Computed values

[DD-RSH-CAM] SrGaAlS4 (P4/nbm), S vacancy (remark: further charges may be stable): transition level ε(2+/0) measured from the VBM = 2.15 eV, transition level ε(2+/0) measured down from the CBM = 2.51 eV
[r²SCAN+rVV10 with HSE06 band edges] HgMg2Se4Zn (I-42m), zinc vacancy (remark: further charges may be stable): transition level ε(2+/0) measured from the VBM = 0.51 eV, transition level ε(2+/0) measured down from the CBM = 1.62 eV, transition level ε(−/2−) measured from the VBM = 1.14 eV, transition level ε(−/2−) measured down from the CBM = 0.99 eV